Computed values

At the BLYP level, perovskite CaNbO3 (remark: doubtful: it includes the strain energy of another functional's geometry) shows an E_form of -3.0 eV/atom.
According to PBEsol+D3(BJ), B4PAs2Sb (Cm) (remark: doubtful: it includes the strain energy of another functional's geometry) has an E_form of 0.0 eV/atom.
According to DFT (PBEsol), LaYBiSc3O9 (Cm) has an E_form of -3.1 eV/atom.
At the DFT (PBEsol) level, Cd2Sn2AsP3 (Fmm2) shows an E_form of -0.1 eV/atom.
According to DFT (r2SCAN), La3Co3Sb (P6_3/m) (remark: doubtful) has an E_form of -0.4 eV/atom.
At the hybrid DFT (HSE06) level, AlB3PSbAs2 (Cm) (remark: doubtful: it includes the strain energy of another functional's geometry) shows an E_form of 0.1 eV/atom.
At the DFT (PBEsol) level, BaCu2O2 (I4_1/amd) shows an E_form of -1.4 eV/atom.
At the DFT (PBEsol) level, Cd2Zn5S5Se2 (R3m) shows an E_form of -0.7 eV/atom.
At the r2SCAN+rVV10 level, WMo2SSe5 (Cm) shows an E_form of -0.8 eV/atom.
At the DFT (r2SCAN) level, SrTaIr (P4/nmm) shows an E_form of -0.4 eV/atom.
According to PET-OMat-S (machine-learned potential), CrGe2 (Pnma) has an E_form of 0.0 eV/atom.
According to hybrid DFT (HSE06), TiIrCuAl (F-43m) (remark: doubtful: it includes the strain energy of another functional's geometry) has an E_form of -0.8 eV/atom.
At the MS-B86bl level, CsSe3 (P-1) (remark: doubtful: it includes the strain energy of another functional's geometry) shows an E_form of -0.6 eV/atom.
According to LAK, Zr3Ir2PdAl3 (P-62m) has an E_form of -1.0 eV/atom.
At the r2SCAN+rVV10 level, Co6GaAl5 (Cmmm) shows an E_form of -0.5 eV/atom.
According to hybrid DFT (HSE06), In2GaTe2Se (Imm2) (remark: doubtful: it includes the strain energy of another functional's geometry) has an E_form of -0.3 eV/atom.
At the rMS-RPBEl level, Zr5FePt2 (Pbam) (remark: doubtful: it includes the strain energy of another functional's geometry) shows an E_form of -0.6 eV/atom.
At the hybrid DFT (HSE06) level, Ba3Se2Po (P-3m1) shows an E_form of -2.1 eV/atom.
At the BEEF-vdW level, BaScCuTe3 (Cmcm) (remark: doubtful: it includes the strain energy of another functional's geometry) shows an E_form of -1.2 eV/atom.
According to DFT (PBEsol), CaSc4Zn5 (P4/mmm) has an E_form of -0.3 eV/atom.
At the PET-OMat-S (machine-learned potential) level, ordered SrSnZn0.5Cd0.5Sb2 (Cm) shows an E_form of -0.4 eV/atom.
According to DFT (PBEsol), ordered BaS0.5Te0.5 (Pmmn) has an E_form of -1.9 eV/atom.
According to SevenNet-l3i5 (machine-learned potential), Al2Ga2N3P (Pm) has an E_form of -0.6 eV/atom.
At the DFT (r2SCAN) level, SrTl2AsP (P1) shows an E_form of -0.5 eV/atom.
According to SevenNet-l3i5 (machine-learned potential), Li12BiSb3 (Imm2) has an E_form of -0.6 eV/atom.
At the r2SCAN+D3(BJ)-ATM level, V3Al2C (P4_132) shows an E_form of -0.5 eV/atom.
At the DFT (PBEsol) level, Sc4Co5RhSn4 (Pm) shows an E_form of -0.6 eV/atom.
At the hybrid DFT (HSE06) level, CaSb (P63/mmc) (remark: doubtful: it includes the strain energy of another functional's geometry) shows an E_form of -1.0 eV/atom.
According to DFT-LDA, YAgSe2 (P-421m) (remark: doubtful: it includes the strain energy of another functional's geometry) has an E_form of -1.2 eV/atom.
At the DFT (r2SCAN) level, InAlPAs (Pmm2) shows an E_form of -0.5 eV/atom.
At the hybrid DFT (HSE06) level, K2CuIrH6 (P-3m1) shows an E_form of -0.4 eV/atom.
According to mBEEF, PtSnNb2S8 (Pm) (remark: doubtful: it includes the strain energy of another functional's geometry) has an E_form of -0.7 eV/atom.